Relaxed structures from a DFT study of interstitial V at the Frank partial of interstitial type in Si (Fd-3m)

They can include metastable forms and reference structures, such as a clean host or a free molecule. Learned potentials proposed many of the starting structures, and made any amorphous part.

The defect in the dipole's cell (Si624V, charge +2, net moment 3 μB), relaxed in r2SCAN:
625
Lattice="20.0514 -20.3168 -0.0005 20.2121 20.3168 -0.0013 0 0 15.3992" pbc="T T T"
Si 25.363 -12.391 0.02
Si 18.652 -9.754 0.017
Si 14.116 -9.164 0.001
Si 20.901 -9.007 0.039
Si 14.133 -6.77 0.042
Si 25.544 6.789 0.035
Si 18.792 9.022 0.038
Si 25.568 9.181 0.001
Si 21.039 9.772 0.017
Si 14.334 12.403 0.019
Si 25.374 -10.047 0.058
Si 27.658 -9.518 0.102
Si 27.652 -7.136 0.118
Si 20.921 -6.657 0.078
Si 29.916 -6.556 0.13
Si 23.2 -5.97 0.099
Si 16.368 -5.898 0.066
Si 23.239 -3.594 0.139
Si 16.379 -3.517 0.117
Si 11.798 -2.811 0.119
Si 18.657 -2.738 0.127
Si 21.029 2.749 0.128
Si 27.887 2.819 0.12
Si 23.307 3.532 0.116
Si 16.449 3.606 0.139
Si 23.314 5.911 0.065
Si 16.49 5.982 0.099
Si 9.777 6.563 0.131
Si 18.767 6.671 0.078
Si 12.04 7.146 0.119
Si 12.036 9.528 0.102
Si 14.319 10.059 0.058
Si 29.933 -4.159 0.174
Si 25.526 -2.887 0.165
Si 18.705 -0.365 0.191
Si 20.98 0.378 0.19
Si 14.163 2.896 0.166
Si 9.761 4.166 0.176
Si 25.51 -0.466 0.276
Si 14.174 0.475 0.278
Si 11.914 -0.294 0.424
Si 27.77 0.302 0.422
Si 8.306 -1.342 1.473
Si 31.386 1.346 1.482
Si 6.018 -1.139 1.598
Si 33.673 1.148 1.589
Si 19.76 -19.15 1.748
Si 35.848 -1.946 1.736
Si 33.736 -1.117 1.655
Si 5.962 1.122 1.657
Si 3.852 1.955 1.738
Si 37.824 1.974 1.729
Si 22.094 18.347 1.731
Si 19.947 19.156 1.748
Si 17.585 -16.003 1.832
Si 6.385 -4.769 1.84
Si 8.504 -3.638 1.839
Si 31.17 3.646 1.823
Si 33.392 4.732 1.752
Si 22.131 16.006 1.834
Si 24.127 -16.063 1.869
Si 19.775 -15.201 1.854
Si 26.445 -13.251 1.944
Si 13.09 -13.21 1.865
Si 19.764 -12.871 1.895
Si 15.279 -12.228 1.903
Si 21.998 -12.142 1.918
Si 15.275 -9.868 1.922
Si 10.79 -9.568 1.872
Si 17.507 -9.016 1.947
Si 10.853 -7.186 1.886
Si 33.329 -4.73 1.895
Si 35.624 -4.246 1.867
Si 6.369 4.739 1.898
Si 28.801 7.222 1.853
Si 22.185 9.032 1.945
Si 28.867 9.6 1.887
Si 24.412 9.89 1.923
Si 17.702 12.156 1.919
Si 24.425 12.247 1.886
Si 19.936 12.884 1.896
Si 26.608 13.223 1.865
Si 13.249 13.26 1.943
Si 19.937 15.214 1.853
Si 28.74 -10.438 2.03
Si 22.013 -9.807 1.96
Si 24.288 -9.181 1.985
Si 30.998 -7.49 2.04
Si 24.305 -6.818 2.021
Si 17.517 -6.653 1.987
Si 26.586 -6.202 2.046
Si 12.977 -6.027 1.968
Si 19.781 -5.881 2.007
Si 12.966 -3.59 2.034
Si 19.808 -3.517 2.048
Si 15.226 -2.734 2.049
Si 19.877 3.531 2.048
Si 26.717 3.61 2.028
Si 19.907 5.894 2.006
Si 26.691 6.047 1.966
Si 13.105 6.21 2.047
Si 22.167 6.671 1.986
Si 15.384 6.83 2.021
Si 8.696 7.499 2.041
Si 15.406 9.193 1.985
Si 17.68 9.821 1.961
Si 10.954 10.447 2.031
Si 26.617 -3.795 2.081
Si 28.897 -3.158 2.133
Si 22.096 -2.789 2.066
Si 22.116 -0.412 2.123
Si 17.567 0.424 2.123
Si 24.456 2.745 2.05
Si 17.59 2.8 2.067
Si 10.793 3.158 2.135
Si 13.071 3.803 2.082
Si 15.302 -0.338 2.176
Si 24.382 0.349 2.173
Si 28.801 -0.72 2.418
Si 10.879 0.72 2.422
Si 8.832 -0.072 3.336
Si 30.853 0.06 3.329
Si 5.041 -1.929 3.545
Si 34.663 1.912 3.536
Si 32.537 -1.59 3.576
Si 2.886 -1.161 3.647
Si 36.825 1.165 3.645
Si 7.161 1.594 3.576
Si 20.77 -18.344 3.678
Si 36.848 -1.149 3.661
Si 2.855 1.152 3.663
Si 18.936 18.353 3.678
Si 20.846 -16.003 3.775
Si 23.06 -15.262 3.797
Si 16.514 -15.211 3.765
Si 16.458 -12.896 3.81
Si 23.084 -12.948 3.842
Si 18.668 -12.09 3.827
Si 11.948 -10.141 3.818
Si 9.701 -6.542 3.803
Si 5.182 -4.218 3.756
Si 9.727 -4.151 3.787
Si 32.246 -3.877 3.818
Si 7.45 3.88 3.82
Si 29.898 4.164 3.785
Si 34.586 4.197 3.765
V 32.207 5.375 3.776
Si 29.887 6.586 3.803
Si 32.095 7.827 3.797
Si 27.723 10.252 3.815
Si 21.046 12.112 3.825
Si 27.779 12.616 3.795
Si 23.259 12.919 3.807
Si 16.612 12.96 3.841
Si 23.226 15.241 3.765
Si 16.643 15.274 3.796
Si 18.86 16.011 3.773
Si 25.363 -12.391 3.87
Si 25.374 -10.047 3.908
Si 18.655 -9.752 3.868
Si 14.139 -9.144 3.854
Si 20.904 -9.006 3.889
Si 14.135 -6.753 3.893
Si 20.921 -6.656 3.928
Si 23.2 -5.971 3.949
Si 16.372 -5.893 3.917
Si 23.314 5.911 3.916
Si 16.489 5.982 3.949
Si 18.767 6.671 3.928
Si 25.545 6.791 3.891
Si 18.792 9.022 3.888
Si 25.565 9.182 3.852
Si 21.039 9.772 3.867
Si 14.319 10.059 3.908
Si 14.333 12.403 3.87
Si 27.658 -9.518 3.952
Si 27.652 -7.136 3.968
Si 29.916 -6.557 3.98
Si 29.933 -4.159 4.025
Si 23.236 -3.596 3.989
Si 16.38 -3.513 3.967
Si 25.523 -2.893 4.016
Si 11.798 -2.811 3.969
Si 18.659 -2.736 3.978
Si 18.705 -0.364 4.041
Si 20.98 0.378 4.041
Si 21.027 2.75 3.977
Si 27.842 2.783 3.977
Si 14.163 2.896 4.016
Si 23.305 3.532 3.967
Si 16.448 3.606 3.989
Si 9.761 4.166 4.026
Si 9.777 6.563 3.981
Si 12.04 7.146 3.969
Si 12.036 9.528 3.952
Si 25.499 -0.473 4.127
Si 14.173 0.474 4.128
Si 11.913 -0.294 4.274
Si 27.763 0.274 4.277
Si 8.305 -1.342 5.323
Si 31.377 1.343 5.3
Si 6.017 -1.139 5.448
Si 33.666 1.151 5.442
Si 33.734 -1.114 5.506
Si 5.962 1.122 5.506
Si 19.76 -19.15 5.599
Si 35.846 -1.944 5.587
Si 3.852 1.955 5.589
Si 37.825 1.975 5.582
Si 22.094 18.347 5.581
Si 19.947 19.156 5.599
Si 24.127 -16.063 5.72
Si 17.584 -16.002 5.689
Si 19.775 -15.201 5.705
Si 13.085 -13.211 5.716
Si 15.277 -12.232 5.725
Si 10.853 -7.187 5.739
Si 6.385 -4.769 5.69
Si 33.328 -4.729 5.747
Si 35.623 -4.244 5.718
Si 8.504 -3.638 5.689
Si 31.189 3.633 5.701
Si 6.369 4.739 5.748
Si 28.865 9.601 5.743
Si 24.425 12.247 5.736
Si 19.936 12.884 5.746
Si 26.608 13.223 5.716
Si 19.936 15.215 5.703
Si 22.131 16.006 5.685
Si 26.445 -13.251 5.795
Si 19.765 -12.871 5.751
Si 21.998 -12.142 5.771
Si 15.274 -9.871 5.779
Si 22.013 -9.807 5.811
Si 10.789 -9.569 5.761
Si 24.288 -9.181 5.835
Si 17.507 -9.017 5.796
Si 17.517 -6.654 5.838
Si 12.976 -6.027 5.824
Si 33.394 4.721 5.789
Si 26.69 6.047 5.824
Si 22.167 6.671 5.838
Si 28.8 7.225 5.77
Si 22.185 9.032 5.796
Si 15.406 9.193 5.835
Si 17.68 9.821 5.81
Si 24.412 9.89 5.775
Si 17.702 12.156 5.768
Si 13.249 13.261 5.795
Si 28.74 -10.438 5.881
Si 30.998 -7.49 5.89
Si 24.306 -6.818 5.871
Si 26.586 -6.202 5.896
Si 19.781 -5.881 5.857
Si 26.617 -3.795 5.932
Si 12.966 -3.59 5.885
Si 19.808 -3.518 5.899
Si 22.096 -2.789 5.917
Si 15.226 -2.734 5.9
Si 24.452 2.744 5.9
Si 17.59 2.8 5.917
Si 19.877 3.531 5.899
Si 26.711 3.61 5.896
Si 13.07 3.803 5.932
Si 19.907 5.894 5.856
Si 13.105 6.21 5.897
Si 15.384 6.83 5.871
Si 8.696 7.499 5.891
Si 10.954 10.447 5.881
Si 28.897 -3.157 5.985
Si 22.116 -0.413 5.974
Si 15.301 -0.339 6.026
Si 24.382 0.349 6.027
Si 17.567 0.424 5.973
Si 10.793 3.158 5.985
Si 28.806 -0.72 6.277
Si 10.879 0.72 6.273
Si 8.832 -0.073 7.186
Si 30.852 0.09 7.181
Si 5.04 -1.929 7.395
Si 32.527 -1.577 7.424
Si 7.16 1.594 7.426
Si 34.657 1.919 7.393
Si 20.769 -18.344 7.53
Si 2.885 -1.161 7.497
Si 36.847 -1.147 7.512
Si 2.854 1.152 7.513
Si 36.819 1.167 7.495
Si 18.934 18.353 7.528
Si 20.844 -16.002 7.627
Si 23.059 -15.262 7.647
Si 16.509 -15.218 7.623
Si 5.182 -4.219 7.606
Si 9.728 -4.151 7.637
Si 29.953 4.179 7.641
Si 32.109 7.703 7.646
Si 27.779 12.616 7.646
Si 23.226 15.241 7.615
Si 16.643 15.275 7.646
Si 18.859 16.011 7.623
Si 16.431 -12.9 7.662
Si 23.085 -12.948 7.693
Si 25.363 -12.391 7.721
Si 18.648 -12.094 7.674
Si 11.96 -10.241 7.665
Si 18.652 -9.754 7.719
Si 14.116 -9.165 7.705
Si 20.901 -9.007 7.739
Si 14.133 -6.771 7.743
Si 9.701 -6.542 7.656
Si 32.242 -3.867 7.665
Si 7.45 3.879 7.669
Si 34.573 4.205 7.7
Si 29.974 6.56 7.66
Si 25.543 6.789 7.748
Si 18.792 9.022 7.738
Si 25.567 9.181 7.703
Si 21.039 9.772 7.718
Si 27.725 10.253 7.673
Si 21.046 12.112 7.675
Si 14.334 12.402 7.72
Si 23.259 12.92 7.658
Si 16.612 12.961 7.69
Si 25.374 -10.047 7.758
Si 27.658 -9.518 7.802
Si 27.652 -7.136 7.818
Si 20.921 -6.657 7.779
Si 29.916 -6.556 7.83
Si 23.2 -5.97 7.799
Si 16.368 -5.898 7.767
Si 23.239 -3.595 7.839
Si 16.379 -3.517 7.817
Si 11.798 -2.811 7.82
Si 18.657 -2.738 7.828
Si 21.027 2.749 7.828
Si 27.887 2.818 7.818
Si 23.304 3.531 7.819
Si 16.448 3.606 7.839
Si 23.313 5.911 7.768
Si 16.489 5.982 7.799
Si 9.777 6.563 7.831
Si 18.767 6.671 7.778
Si 12.04 7.146 7.819
Si 12.036 9.528 7.802
Si 14.319 10.059 7.758
Si 29.932 -4.159 7.876
Si 25.526 -2.888 7.866
Si 18.705 -0.366 7.891
Si 20.98 0.377 7.891
Si 14.163 2.896 7.866
Si 9.761 4.166 7.876
Si 25.511 -0.466 7.978
Si 14.173 0.475 7.978
Si 11.913 -0.294 8.124
Si 27.772 0.3 8.125
Si 8.305 -1.344 9.173
Si 31.383 1.352 9.17
Si 6.017 -1.14 9.298
Si 33.669 1.147 9.299
Si 19.756 -19.149 9.448
Si 35.844 -1.945 9.436
Si 33.733 -1.115 9.353
Si 5.96 1.122 9.356
Si 3.851 1.954 9.439
Si 37.821 1.978 9.432
Si 22.092 18.347 9.431
Si 19.944 19.157 9.449
Si 17.583 -15.998 9.546
Si 6.385 -4.769 9.54
Si 8.505 -3.64 9.54
Si 31.181 3.645 9.539
Si 22.13 16.006 9.534
Si 24.126 -16.063 9.569
Si 19.774 -15.201 9.557
Si 26.444 -13.251 9.645
Si 13.084 -13.205 9.57
Si 19.757 -12.87 9.597
Si 15.265 -12.226 9.59
Si 21.992 -12.142 9.618
Si 15.275 -9.87 9.627
Si 10.805 -9.584 9.59
Si 17.503 -9.015 9.647
Si 10.857 -7.201 9.585
Si 33.327 -4.727 9.594
Si 35.623 -4.245 9.567
Si 6.369 4.739 9.597
Si 33.291 4.788 9.568
Si 28.824 7.215 9.593
Si 22.186 9.032 9.646
Si 28.88 9.592 9.59
Si 24.413 9.889 9.626
Si 17.702 12.156 9.618
Si 24.426 12.246 9.586
Si 19.936 12.884 9.596
Si 26.608 13.223 9.567
Si 13.248 13.263 9.642
Si 19.936 15.215 9.553
Si 28.739 -10.438 9.73
Si 22.012 -9.807 9.661
Si 24.287 -9.181 9.685
Si 30.998 -7.49 9.74
Si 24.305 -6.818 9.721
Si 17.518 -6.653 9.688
Si 26.586 -6.201 9.746
Si 12.976 -6.032 9.671
Si 19.78 -5.88 9.707
Si 12.966 -3.595 9.734
Si 19.81 -3.517 9.748
Si 15.226 -2.736 9.749
Si 24.462 2.747 9.748
Si 19.878 3.531 9.749
Si 26.723 3.61 9.735
Si 19.907 5.894 9.707
Si 26.707 6.045 9.67
Si 13.105 6.21 9.746
Si 22.167 6.67 9.689
Si 15.384 6.83 9.721
Si 8.695 7.499 9.741
Si 15.405 9.194 9.685
Si 17.68 9.821 9.66
Si 10.954 10.447 9.731
Si 26.618 -3.793 9.782
Si 28.897 -3.152 9.834
Si 22.098 -2.787 9.767
Si 22.119 -0.411 9.823
Si 17.567 0.423 9.823
Si 17.591 2.799 9.767
Si 10.793 3.158 9.835
Si 13.07 3.802 9.782
Si 15.301 -0.34 9.875
Si 24.385 0.352 9.876
Si 28.807 -0.714 10.123
Si 10.879 0.719 10.123
Si 8.831 -0.072 11.035
Si 30.855 0.077 11.031
Si 5.04 -1.929 11.245
Si 34.659 1.937 11.238
Si 32.529 -1.586 11.272
Si 2.885 -1.161 11.346
Si 36.813 1.167 11.344
Si 7.159 1.594 11.276
Si 20.767 -18.344 11.378
Si 36.844 -1.145 11.36
Si 2.853 1.152 11.363
Si 18.931 18.353 11.378
Si 20.847 -16.002 11.475
Si 23.06 -15.262 11.497
Si 16.475 -15.223 11.466
Si 16.436 -12.903 11.509
Si 23.08 -12.948 11.541
Si 18.648 -12.095 11.526
Si 11.955 -10.233 11.517
Si 9.707 -6.551 11.503
Si 5.181 -4.218 11.456
Si 9.73 -4.158 11.487
Si 32.243 -3.873 11.517
Si 7.449 3.88 11.519
Si 29.952 4.169 11.485
Si 34.523 4.225 11.459
Si 29.98 6.557 11.501
Si 32.112 7.721 11.495
Si 27.731 10.249 11.515
Si 21.046 12.112 11.525
Si 27.781 12.612 11.494
Si 23.259 12.92 11.507
Si 16.612 12.96 11.54
Si 23.225 15.241 11.465
Si 16.643 15.274 11.495
Si 18.859 16.011 11.473
Si 25.36 -12.391 11.57
Si 25.373 -10.047 11.608
Si 18.651 -9.755 11.568
Si 14.114 -9.163 11.553
Si 20.9 -9.007 11.589
Si 14.133 -6.771 11.592
Si 20.921 -6.657 11.628
Si 23.2 -5.97 11.649
Si 16.367 -5.897 11.616
Si 23.318 5.912 11.615
Si 16.489 5.982 11.649
Si 18.766 6.671 11.628
Si 25.551 6.788 11.591
Si 18.791 9.022 11.588
Si 25.572 9.18 11.552
Si 21.039 9.772 11.567
Si 14.318 10.061 11.608
Si 14.333 12.405 11.569
Si 27.657 -9.518 11.652
Si 27.652 -7.136 11.668
Si 29.915 -6.555 11.68
Si 29.932 -4.157 11.724
Si 23.24 -3.594 11.688
Si 16.38 -3.517 11.667
Si 25.526 -2.886 11.715
Si 11.799 -2.814 11.669
Si 18.658 -2.737 11.677
Si 18.706 -0.365 11.74
Si 20.981 0.378 11.74
Si 21.031 2.75 11.677
Si 27.888 2.822 11.669
Si 14.163 2.896 11.716
Si 23.31 3.532 11.666
Si 16.448 3.606 11.689
Si 9.76 4.166 11.726
Si 9.777 6.563 11.681
Si 12.04 7.146 11.668
Si 12.036 9.528 11.652
Si 25.513 -0.464 11.827
Si 14.174 0.474 11.827
Si 11.914 -0.295 11.973
Si 27.773 0.305 11.973
Si 8.306 -1.343 13.021
Si 31.384 1.352 13.014
Si 6.018 -1.14 13.147
Si 33.67 1.143 13.132
Si 33.731 -1.118 13.203
Si 5.96 1.122 13.206
Si 19.756 -19.149 13.298
Si 35.843 -1.947 13.286
Si 3.851 1.954 13.288
Si 37.821 1.977 13.278
Si 22.092 18.347 13.281
Si 19.945 19.156 13.297
Si 24.127 -16.063 13.419
Si 17.581 -15.998 13.375
Si 19.772 -15.201 13.402
Si 13.084 -13.205 13.414
Si 19.756 -12.87 13.448
Si 15.264 -12.226 13.436
Si 10.805 -9.584 13.442
Si 10.857 -7.201 13.44
Si 6.386 -4.769 13.389
Si 33.328 -4.727 13.446
Si 35.623 -4.247 13.417
Si 8.505 -3.64 13.387
Si 31.184 3.644 13.382
Si 6.369 4.739 13.448
Si 33.291 4.789 13.37
Si 28.823 7.216 13.428
Si 28.88 9.593 13.438
Si 24.426 12.246 13.435
Si 19.936 12.884 13.446
Si 26.609 13.222 13.413
Si 19.936 15.214 13.402
Si 22.13 16.006 13.384
Si 26.445 -13.251 13.493
Si 21.992 -12.142 13.47
Si 15.275 -9.87 13.473
Si 22.012 -9.807 13.51
Si 24.287 -9.181 13.535
Si 17.503 -9.015 13.495
Si 17.518 -6.653 13.537
Si 12.976 -6.032 13.52
Si 26.707 6.046 13.518
Si 22.167 6.67 13.535
Si 22.186 9.032 13.495
Si 15.405 9.194 13.534
Si 17.68 9.821 13.51
Si 24.413 9.889 13.472
Si 17.702 12.156 13.468
Si 13.248 13.263 13.494
Si 28.739 -10.438 13.58
Si 30.998 -7.49 13.589
Si 24.306 -6.817 13.57
Si 26.586 -6.2 13.596
Si 19.78 -5.88 13.556
Si 26.619 -3.792 13.63
Si 12.966 -3.594 13.584
Si 19.81 -3.517 13.598
Si 22.097 -2.787 13.616
Si 15.226 -2.736 13.598
Si 24.462 2.747 13.599
Si 17.591 2.799 13.616
Si 19.879 3.531 13.598
Si 26.722 3.61 13.582
Si 13.07 3.803 13.631
Si 19.907 5.894 13.555
Si 13.105 6.21 13.596
Si 15.384 6.83 13.57
Si 8.696 7.499 13.59
Si 10.954 10.447 13.58
Si 28.898 -3.151 13.684
Si 22.119 -0.411 13.672
Si 15.302 -0.34 13.725
Si 17.567 0.423 13.672
Si 24.385 0.352 13.723
Si 10.793 3.158 13.684
Si 28.808 -0.711 13.971
Si 10.879 0.719 13.972
Si 8.832 -0.073 14.884
Si 30.856 0.087 14.878
Si 5.041 -1.929 15.094
Si 32.529 -1.579 15.126
Si 7.16 1.594 15.125
Si 34.661 1.908 15.079
Si 20.768 -18.344 15.227
Si 2.886 -1.161 15.196
Si 36.849 -1.15 15.208
Si 2.854 1.152 15.212
Si 36.822 1.162 15.193
Si 34.572 4.202 15.221
Si 18.936 18.351 15.227
Si 20.844 -16.002 15.322
Si 23.059 -15.262 15.346
Si 16.507 -15.217 15.312
Si 9.702 -6.541 15.349
Si 5.182 -4.218 15.305
Si 9.728 -4.151 15.336
Si 29.95 4.179 15.322
Si 29.973 6.56 15.34
Si 32.108 7.704 15.343
Si 27.779 12.616 15.344
Si 23.226 15.241 15.314
Si 16.643 15.274 15.345
Si 18.86 16.009 15.323
Si 16.43 -12.899 15.357
Si 23.084 -12.948 15.39
Si 18.648 -12.094 15.379
Si 11.96 -10.24 15.369
Si 32.244 -3.869 15.369
Si 7.45 3.879 15.369
Si 27.726 10.253 15.359
Si 21.047 12.112 15.374
Si 23.259 12.92 15.356
Si 16.612 12.96 15.39
